| Formula | Space group | Case | Theory | Remark | Result |
|---|---|---|---|---|---|
| aluminium nitride | - | O_i defect, lowest formation energy configuration for each q | DFT (r2SCAN) | not checked against measurements | transition level above valence band (0/-2) 2.71 eV; pressure coefficient of the transition level's height above the valence band (0/-2) 4 meV/GPa; pressure coefficient of the transition level's depth below the conduction band (0/-2) 38 meV/GPa |
| Pb2ZrTiO6 | R3m | interstitial Ru | DD-RSH-CAM | a lower state may be missing; less sure for a partly filled d or f shell; this method missed its lab check | transition level above valence band (+5/+4) 0.84 eV; transition level below conduction band (+5/+4) 3.55 eV; transition level above valence band (+4/+3) 1.50 eV; transition level below conduction band (+4/+3) 2.88 eV; transition level above valence band (+3/+2) 1.75 eV; transition level below conduction band (+3/+2) 2.63 eV |
| β-trisilicon tetranitride | - | Ag_Si defect, μ_tot(q = 0) = 3 μB, μ_tot(q = -1) = 2 μB | DD-r2SCAN | - | transition level above valence band (0/-1) 1.43 eV; transition level below conduction band (0/-1) 5.52 eV |
| anatase TiO2 | I41/amd | Sn on Ti's site | DD-RSH-CAM | a charge may not be stable; the carriers may be the host's own | transition level above valence band (+2/+1) 1.29 eV; transition level below conduction band (+2/+1) 3.37 eV |
| H on Se's site in free-standing monolayer 2H-MoSe2 | - | - | r2SCAN+rVV10+SOC | such values missed their lab check | transition level above valence band (+1/0) 0.25 eV; transition level below conduction band (+1/0) 1.21 eV; transition level relative to the vacuum level (+1/0) -5.23 eV; transition level above valence band (0/-1) 1.12 eV; transition level below conduction band (0/-1) 0.35 eV; transition level relative to the vacuum level (0/-1) -4.36 eV |
| N on Te's site beside a vacancy of Te across the layer in free-standing monolayer 2H-MoTe2 | - | - | r2SCAN+rVV10+SOC | such values missed their lab check | transition level above valence band (+1/0) 0.21 eV; transition level below conduction band (+1/0) 0.83 eV; transition level relative to the vacuum level (+1/0) -4.73 eV; transition level above valence band (0/-1) 0.84 eV; transition level below conduction band (0/-1) 0.20 eV; transition level relative to the vacuum level (0/-1) -4.11 eV |
| N2 on S's site in free-standing monolayer 2H-MoS2 | - | - | r2SCAN+rVV10+SOC | the same atoms are lower as another defect; such values missed their lab check | transition level above valence band (+1/0) 0.07 eV; transition level below conduction band (+1/0) 1.66 eV; transition level relative to the vacuum level (+1/0) -6.05 eV; transition level above valence band (0/-1) 1.80 eV; transition level below conduction band (0/-1) -0.07 eV; transition level relative to the vacuum level (0/-1) -4.32 eV |
| monoclinic ZrO2 | P21/c | N on O's site next to a vacancy of O, in its lowest form at each charge | DFT (r2SCAN) | its two charges lie on unlike sites or axes; not checked against measurements | transition level above valence band (0/-1) 3.66 eV; pressure coefficient of the transition level's height above the valence band (0/-1) 6 meV/GPa; pressure coefficient of the transition level's depth below the conduction band (0/-1) -5 meV/GPa |